Simulation summary

Q: What does AM05 give for the (010) surface of Ta3W2Mo (Cmmm) (13.6 Å film) (remark: doubtful: it includes the strain energy of another functional's geometry)?
A: The surface energy is 3.3 J/m2.

Q: What does DFT-PBEsol give for the (10-11) facet of intermetallic Ag2Cu3 (R-3m) (7.0-Å-thick slab)?
A: The surface energy is 1.3 J/m2.

Q: What does DFT-PBEsol give for the (101) facet of intermetallic RhPdBi4 (P4/mmm) (11.6-Å-thick slab)?
A: The surface energy is 0.7 J/m2.

Task: estimate the MACE-MPA-0 (machine-learned potential) result for the (100) facet of intermetallic Pd4Cu5 (I4/mmm) (8.0-Å-thick slab).
Answer: surface energy 1.5 J/m2

Q: What does optPBE-vdW give for the (110) facet of intermetallic Pt4Au (I4/m) (13.3-Å-thick slab) (remark: doubtful: it includes the strain energy of another functional's geometry)?
A: The surface energy is 2.0 J/m2.

Q: What does DFT-PBEsol give for the (001) surface of BaTeSe2 (C2/c) (10.8 Å film)?
A: The surface energy is 0.3 J/m2.

Task: estimate the PET-MAD-S 1.6 (machine-learned potential) result for the (100) surface of η-AuSn4 (Ccce) (6.6 Å film).
Answer: surface energy 0.3 J/m2

Task: estimate the DFT-HSE06 result for the (11-20) facet of YAuSi (yttrium gold silicide) (P63mc) (8.5-Å-thick slab) (remark: doubtful: it includes the strain energy of another functional's geometry).
Answer: surface energy 1.4 J/m2

Q: What does DFT-HSE06 give for the (110) facet of intermetallic Y4Ag3Zn (P4/mmm) (10.1-Å-thick slab) (remark: doubtful: it includes the strain energy of another functional's geometry)?
A: The surface energy is 1.1 J/m2.

Q: What does PET-OMAD-S (machine-learned potential) give for the (100) facet of intermetallic Ti3Pd7 (C2/m) (6.9-Å-thick slab)?
A: The surface energy is 2.0 J/m2.

Q: What does DFT-r2SCAN give for the (010) surface of Hg2ZnTe3 (Cc) (20.3 Å film)?
A: The surface energy is 0.2 J/m2.

Task: estimate the DFT-r2SCAN result for the (100) surface of AgSn5Sb4 (I4/mmm) (9.0 Å film).
Answer: surface energy 0.4 J/m2

Task: estimate the DFT-r2SCAN result for the (100) surface of IrPt4Pd3 (I4/mmm) (5.8 Å film).
Answer: surface energy 2.1 J/m2

Q: What does DFT-r2SCAN give for the (110) facet of intermetallic Ti3Ir2Pt (P4/mmm) (8.1-Å-thick slab)?
A: The surface energy is 2.3 J/m2.

Q: What does DFT-HSE06 give for the (001) surface of Mg6Pd5Sn (Immm) (13.3 Å film) (remark: doubtful: it includes the strain energy of another functional's geometry)?
A: The surface energy is 1.1 J/m2.

Task: estimate the MACE-MPA-0 (machine-learned potential) result for the (100) facet of NaBTiO4 (I-4) (4.9-Å-thick slab).
Answer: surface energy 0.5 J/m2

Q: What does HSE12 give for the (001) facet of GaAlCl4 (gallium aluminum chloride) (P21/c) (4.7-Å-thick slab) (remark: doubtful: it includes the strain energy of another functional's geometry)?
A: The surface energy is 0.0 J/m2.

Task: estimate the DFT (LDA) result for the (10-10) surface of Ca4RhAg3 (R-3m) (7.3 Å film) (remark: doubtful: it includes the strain energy of another functional's geometry).
Answer: surface energy 1.1 J/m2

Task: estimate the DFT-r2SCAN result for the (11-20) facet of KPtO6I (P312) (7.8-Å-thick slab).
Answer: surface energy 1.1 J/m2

Task: estimate the MACE-MPA-0 (machine-learned potential) result for the (0001) facet of intermetallic TaCo2Ni (R-3m) (6.2-Å-thick slab).
Answer: surface energy 2.7 J/m2

Q: What does DFT-HSE06 give for the (110) surface of SrFeO2Cl (C2/m) (10.8 Å film) (remark: not the ground state)?
A: The surface energy is 0.7 J/m2.

Q: What does DFT-r2SCAN give for the (100) facet of intermetallic Cu5GaAl2 (I4/mmm) (4.2-Å-thick slab)?
A: The surface energy is 1.2 J/m2.

Task: estimate the PET-OMat-S (machine-learned potential) result for the (100) surface of Tl2ZnSnSe4 (I-42m) (12.0 Å film).
Answer: surface energy 0.1 J/m2

Q: What does DFT (LDA) give for the (110) facet of Ga2AsBi (I-42d) (19.1-Å-thick slab) (remark: doubtful: it includes the strain energy of another functional's geometry)?
A: The surface energy is 0.6 J/m2.